Computed values

In_P defect close to the pseudomorphic In0.5Ga0.5As-on-InP(001) interface (8.1 Å deep in InP, measured from interface 1, 4-fold coordinated by In) was studied in TASK (remark: one site in one model; one charge is only metastable; the same calculation in HSE06 missed its lab check), where its transition level above valence band of In0.5Ga0.5As (-1/-2) equals 0.87 eV.
An H atom (of a hydroxyl; nearest O at 1.008 and 1.58 Å; its O has Zn at 1.96 Å (which has 4 O), Zn at 1.99 Å (4 O), In at 2.18 Å (4 O)) at interstitial H (charge +1; as a hydroxyl; nearest metals Zn at 2.4 Å, Zn at 2.4 Å, In at 2.6 Å, Ga at 2.7 Å and In at 2.9 Å) in amorphous In-Ga-Zn oxide (In:Ga:Zn = 5:1:6) was studied in r²SCAN (remark: such values missed their lab check, which had only other elements; a learned potential made the glass), where its quadrupole coupling C_Q of ²H equals 0.172 MHz and its field-gradient asymmetry η equals 0.04.
the elementary step Al(CH3)2ClI* → Al(CH3)ClI* + CH3* over Al/Cu-terminated η2-CuAl(001) with lattice axes ordered b < c < a was studied in optB88-vdW//rev-vdW-DF2 (remark: the same calculation in rev-vdW-DF2 missed its lab check), where its activation barrier from the adsorbed reactant equals 0.96 eV.
Within PBEsol on HSE06 geometries, the Ge-Ge pair (Ge_Al–Ge_Al) in wurtzite AlN [P63mc] (charge +1, spin 1/2, about Cs symmetry, nucleus: Ge with 4 N at 1.82 to 1.89 Å, part of the defect, 3.22 Å from the atom with the most spin) (remark: this charge is never the stable one) is found to have a quadrupole coupling eQVzz/h of ⁷³Ge of -8.16 MHz and a net spin on the atom (in its Voronoi cell) of 0.019 electrons.
A random distribution of Ga on the Ta sublattice of Ta [Im-3m] (concentration of 12.0 per 100 host sites) was studied in GGA-PBEsol, where its shortest distance from Ga to the nearest Ga equals 2.73 Å, its shortest distance from Ga to the nearest Ta equals 2.69 Å and its shortest distance from Ta to the nearest Ta equals 2.72 Å.
The band of the antisymmetric deformation of CH3 bonded to Al (2 modes per cell) at the reacting site after the step O-SiMe3* + AlMe2(OiPr) → O-AlMe(OiPr)* + SiMe4 (earlier: SiMe3(NMe2) binds at O-H and loses NMe2 as HNMe2) on α-cristobalite SiO2(101) with 4.9 single silanols per nm² (1.6 nm² cell) was studied in r²SCAN+rVV10 (remark: such values missed their lab check in r2SCAN+rVV10; the product may have lower forms), where its harmonic wavenumber (intensity-weighted mean) equals 1445 cm-1 and its harmonic wavenumber with D in place of H equals 1043 cm-1.
Within HISS, interstitial hydrogen near the interface of a HfO2 layer on Ga-terminated GaAs(001) (5.4 Å into the GaAs from interface 2, the lower cation-terminated (001) face of GaAs against HfO2, bonded to 1 As + 1 Ga at charge +1, bonded to 1 Ga at charge -1) (remark: one site in one model; shallow levels aren't counted; its depth differs with its charge) is found to have a stable charge with the Fermi level at the VBM of GaAs of 1 e and a stable charge with the Fermi level at the CBM of GaAs of -1 e.
the reaction CH3CH2I* → CH3CHI* + H* on Ru(0001) precovered with 1.3 dmpd per nm² (1.59 nm² cell, dmpd: 2,4-dimethylpentadienyl) was studied in optB88-vdW//rev-vdW-DF2 (remark: the same calculation in rev-vdW-DF2 missed its lab check on clean surfaces' barriers; only an estimate, as no saddle converged; the clean surface's cell may differ in width; the clean surface's value is doubtful; further bonds break past the saddle), where its energy of the transition state less that on the clean surface, both relative to the gas equals 0.86 eV.
A freestanding 1.28-nm-thick (0001)-oriented thin film of WC [P-6m2] (thickness 9 atomic layers, two W-terminated surfaces, plus an ordered top-side O adlayer, areal density 6.8 at./nm², T = 300 K, I ∥ [11-20]) was studied in r²SCAN (remark: not checked against measurements), where its ballistic conductance per width (Fermi level shifted by -0.2 eV) equals 5.87 G₀/nm, its ballistic conductance per width (Fermi level shifted by -0.1 eV) equals 5.89 G₀/nm, its ballistic conductance per width (Fermi level shifted by +0.1 eV) equals 5.33 G₀/nm and its ballistic conductance per width (Fermi level shifted by +0.2 eV) equals 4.81 G₀/nm.
A C atom (bonded to 2 F and C, and to O of the surface) of intact adsorbed hexafluorobutadiene on bare, unpassivated (100) MgO (surface concentration Γ = 0.71 nm⁻²) was studied in r²SCAN+rVV10 (remark: at best metastable, as a reacted form is lower), where its shortest bond length C-F equals 1.41 Å, its longest bond length C-F equals 1.44 Å, its bond length C-C equals 1.46 Å, its bond length C-O (to the surface) equals 1.35 Å and its height above the adsorbate-free surface's top heavy atom equals 1.6 Å.
Within r²SCAN, interstitial O in a-InGaZnO4 at a reduced density of 4.75 g/cm³ (average over sites) (remark: a learned potential made the glass; not checked against measurements; it may sooner change its charge at most sites; a lower hop is often missed) is found to have a lowest single-hop barrier (charge 0, the O-O bond passes to another pair of O) of 1.14 eV.
the reaction MoCp2Cl2* + Al(CH3)3* → MoCp2Cl* + Al(CH3)3Cl* on Mo(110) was studied in harmonic transition-state theory on optB88-vdW//rev-vdW-DF2 (remark: the same calculation in rev-vdW-DF2 missed its lab check on barriers; the barrier may be far too high, as the path may not begin at the reactant's lowest pose; only an estimate, as no saddle converged), where its log10 of the forward rate constant in s⁻¹ (200 °C, per site at unit coverages) equals 7.9, its log10 of the forward rate constant in s⁻¹ (300 °C, per site at unit coverages) equals 8.8 and its log10 of the forward rate constant in s⁻¹ (400 °C, per site at unit coverages) equals 9.5.
a Ga vacancy near the interface of SiO2 on the polar faces of GaN (3.9 Å into the GaN from interface 2 (N-face (000-1) GaN against SiO2), site bonded to 4 N) was studied in HSE (remark: one site in one model; the defect moves or rebonds away from this site; not converged with the cell's size; an unsure charge correction; this method missed its lab check), where its transition level above valence band of amorphous SiO2 (+3/0) equals 2.24 eV and its transition level below conduction band of amorphous SiO2 (+3/0) equals 5.24 eV.
Ca-doped GaAs (F-43m, 6.25% of Ga sites substituted, 1.4×10²¹ cm⁻³) (neutral dopants in a periodic supercell, undoped r2SCAN lattice parameters, without SOC) was studied in LAK on r²SCAN geometries (remark: not checked against measurements), where its Fermi level below the valence band edge equals 0.225 eV and its Fermi level below the conduction band edge equals 1.646 eV.
an In adatom on Pt(100) was studied in transition-state theory on RPBE with r²SCAN+rVV10's prefactor (remark: the same calculation in r2SCAN+rVV10 missed its lab check on barriers; the prefactor is assumed, and may be tenfold off), where its rate per path of exchange with a surface atom (25 °C) equals 2000 s⁻¹, its rate per path of exchange with a surface atom (100 °C) equals 150000 s⁻¹, its rate per path of exchange with a surface atom (250 °C) equals 2.1e+07 s⁻¹ and its rate per path of exchange with a surface atom (400 °C) equals 3.2e+08 s⁻¹.
the reaction Al(dmap)(CH3)2* → Al(CH3)2* + dmap* on Ni(111) (dmap: 1-dimethylamino-2-propoxide) was studied in r²SCAN+rVV10//rev-vdW-DF2 (remark: the same calculation in rev-vdW-DF2 missed its lab check; a pose with a barely broken bond is lower; only an estimate, as no saddle converged; further bonds break past the saddle), where its activation barrier from the adsorbed reactant equals 1.04 eV.
Within HSE06 ΔSCF on r²SCAN geometries, a Ga atom (with a share of the trapped electrons; neighbours O at 1.86, 1.88 and 2.00 Å; nearest metal Zn at 2.44 Å; 4.07 Å from the defect) at interstitial H (charge -1; as a hydroxyl; nearest metals Zn at 2.4 Å, In at 2.7 Å, In at 3.1 Å, Ga at 3.1 Å and Ga at 3.2 Å) in amorphous 4:1:1 indium-gallium-zinc oxide (remark: not checked against measurements; a learned potential made the glass; it may ionize in a larger cell; metals trap two of the electrons, and in HSE06 such forms are almost never as stable as charge +1; includes a lasting rearrangement of the glass; without the cell's charged background, about 0.2 eV higher per unit of positive charge) is found to have a core-level Ga 2p binding-energy shift (relative to its element's mean in the defect-free film) of -0.99 eV.
Within HSE, an Au substitutional on Ga (Au_Ga) in beta-Ga2O3 (charge +1, spin 1/2, on the Ga site with 6 O at a mean 2.00 Å, about C1 symmetry, nucleus: Ga with 6 O at 1.91 to 2.19 Å, 3.17 Å from the atom with the most spin) is found to have a quadrupole coupling eQVzz/h of ⁶⁹Ga of 16.9 MHz, a field-gradient asymmetry η of 0.28, a net spin on the atom (in its Voronoi cell) of -0.002 electrons, a net s spin on the atom (in its PAW sphere) of -0.001 electrons and a net p spin on the atom (in its PAW sphere) of -0.001 electrons.
Within PBE0-D3(BJ)//ωB97X-D3(BJ), the abstraction reaction MoBr4 + SiCl3 → MoBr3 + SiBrCl3 in the gas phase (remark: the same calculation in ωB97M-V missed its lab check on activation energies) is found to have an activation enthalpy at 298 K (from separated reactants, quartet path) of -24.0 kJ/mol.
A Cl substitutional on Sb (Cl_Sb) in B3 AlSb (neutral, off-site Cl, vacancy–interstitial-like, defect concentration 1×10²⁰ cm⁻³) was studied in PBEsol (partly with r²SCAN force constants) + T-matrix and Boltzmann transport (remark: the same calculation in r2SCAN missed its lab check; rough, as a distortion around the defect is nearly unstable), where its lattice thermal conductivity at 300 K (free paths limited by boundaries to 20 nm) equals 3.04 W/(m K), its lattice thermal conductivity at 300 K (free paths limited by boundaries to 100 nm) equals 5.06 W/(m K) and its lattice thermal conductivity at 300 K (free paths limited by boundaries to 1000 nm) equals 7.98 W/(m K).
Within rev-vdW-DF2, a 5-atom Pd cluster on bare wurtzite ZnO(10-10) (lowest form found, unreacted with the surface) (remark: the same calculation in r2SCAN+rVV10 missed its lab check) is found to have a binding energy per atom against isolated adatoms (positive if bound) of 0.81 eV, an energy to detach one atom as an isolated adatom of 1.19 eV, an energy per atom relative to the bulk metal of 1.26 eV, a binding energy per atom against free atoms (positive if bound) of 2.77 eV and an energy to split into adsorbed clusters of 3 and 2 atoms of 1.82 eV.
Within DD-PBE0 on HSE06 geometries, the C-La pair (C_O–La_Hf) in m-HfO2 (q = +2, S = 1/2, 3-fold coordinated O site with a mean Hf–O distance of 2.08 Å, approximate C1 symmetry) is found to have a net spin on all the C atoms of 0.62 electrons, a net spin on all the Hf atoms of 0.08 electrons, a net spin on all the La atoms of 0.01 electrons and a net spin on all the O atoms of 0.28 electrons.
Reacted Hf(MeCp)2Me(OMe) (split into C13H17ClHfO (with Cl from the slab, with no bond to the surface) and CH3 (on Si)) on Cl-terminated Si(100)-(2×1) (one Cl per dimer atom) (surface concentration Γ = 0.42 nm⁻²) was studied in r²SCAN on r²SCAN+rVV10 geometries (remark: other products may be lower), where its shift of the vacuum level by the adsorbate (relative to the adsorbate-free surface) equals -0.34 eV.
B out-diffusion at the Si/Ti-terminated (131) face of C54-type TiSi2 (a < b < c, areal density 1.4 B nm⁻², outward hop from the lowest-energy site no deeper than 2.15 Å to the lowest-energy on-surface site) was studied in rev-vdW-DF2 + harmonic transition-state theory (remark: not checked against measurements; the saddle leads to a state with a displaced host atom), where its log10 of the rate constant in s⁻¹ (200 °C) equals 5.7, its log10 of the rate constant in s⁻¹ (300 °C) equals 6.9 and its log10 of the rate constant in s⁻¹ (400 °C) equals 7.9.
Within r²SCAN on HSE06 geometries, Sc on Si's site next to Ti on Si's site in 4H-SiC [P63mc] (4H polytype, charge 0, spin 1/2, on the quasi-cubic site of Si and the quasi-cubic site of Si, about C1 symmetry) is found to have a net spin on all the C atoms of 0.88 electrons, a net spin on all the Sc atoms of 0.10 electrons, a net spin on all the Si atoms of 0.03 electrons and a net spin on all the Ti atoms of 0.00 electrons.
The 15 O atoms (those within 4 Å of the defect) at an O vacancy holding two H (charge 0; as two H on metals; the missing O was bonded to 1 In and 2 Ga; nearest metals Ga at 1.6 Å, Ga at 2.1 Å, In at 2.4 Å, Ga at 3.2 Å and Ga at 3.6 Å) in non-crystalline In-Ga oxide of metal composition In:Ga = 1:5 was studied in r²SCAN (remark: not checked against measurements; a learned potential made the glass), where its mean initial-state O 1s binding-energy shift (relative to the same atoms without the defect) equals -0.01 eV.
One N atom captured by the Si monovacancy in Mo3Si [Pm-3n] was studied in RPBE on rescaled r²SCAN geometries (remark: not checked against measurements), where its log10 of the vacancies per host atom needed to trap half of the N (100 °C) equals -29.4, its log10 of the vacancies per host atom needed to trap half of the N (400 °C) equals -16.5 and its log10 of the vacancies per host atom needed to trap half of the N (800 °C) equals -10.5.
Si on N's site next to interstitial H in beta-Si3N4 [P63/m] (on the N site with 3 Si neighbours at a mean 1.74 Å, net spin 0 μB at charge 0 and 1 μB at charge -1) was studied in HSE06 + one-dimensional multiphonon theory (remark: one charge is never the lowest (negative U); one vibration describes it poorly; other routes probably dominate; such values missed their lab check badly, and real capture can be far faster), where its direct multiphonon capture cross-section at 300 K (electron capture at charge 0) equals 2.6e-17 cm², its direct multiphonon capture cross-section at 150 K (electron capture at charge 0) equals 3.6e-17 cm², its direct multiphonon capture cross-section at 450 K (electron capture at charge 0) equals 2.2e-17 cm², its direct multiphonon capture coefficient at 300 K (electron capture at charge 0) equals 3.6e-10 cm³/s and its activation energy of the capture cross-section near 300 K (electron capture at charge 0) equals -0.01 eV.
An O atom (bonded to 3 Hf at 2.00 to 2.21 Å; 3.5 Å from the defect's centre; 4.4 Å into the amorphous Hf0.5Zr0.5O2 from the interface) at interstitial H (charge -1; 3.0 Å into the amorphous Hf0.5Zr0.5O2 from the interface) in a stack of amorphous Hf0.5Zr0.5O2 on amorphous SiO2 was studied in r²SCAN ΔSCF on HSE06 geometries (remark: atoms' shifts narrowly missed their lab check; one small model of the interface), where its core-level O 1s binding-energy shift (relative to the mean line inside the amorphous Hf0.5Zr0.5O2 without the defect) equals -0.49 eV.
Within r²SCAN, an O atom (bonded to 4 Zn; 3.78 Å from the defect) at an O vacancy holding one H (charge -1; as H on metal; the missing O was bonded to 1 In and 3 Zn; nearest metals Zn at 1.8 Å, Zn at 2.0 Å, Zn at 2.2 Å, In at 2.7 Å and Zn at 3.0 Å) in amorphous In-Zn oxide (In:Zn = 1:5) (remark: such values missed their lab check; a learned potential made the glass; it may ionize in a larger cell; metals trap two of the electrons, and in HSE06 such forms are almost never as stable as charge +1; includes a lasting rearrangement of the glass) is found to have a quadrupole coupling C_Q of ¹⁷O of 3.19 MHz and a field-gradient asymmetry η of 0.53.
MeCpH adsorbed on Hf/N-terminated HfN(100) (MeCpH: 1-methylcyclopentadiene) was studied in rev-vdW-DF2 (remark: this method missed its lab check), where its adsorption energy (negative if bound) equals -1.66 eV and its formation energy (against CH4(g) and H2(g)) equals 4.81 eV.
Within HSE, an Ag substitutional on Hf (Ag_Hf) in ordered Hf0.5Zr0.5O2 [Pc] (spin state with total moment 1 μB for defect charge -2 and 0 μB for defect charge -3) is found to have a mass-weighted displacement ΔQ between the charge states (-2/-3) of 2.02 amu^½ Å and a largest displacement of an atom between the charge states (-2/-3) of 0.17 Å.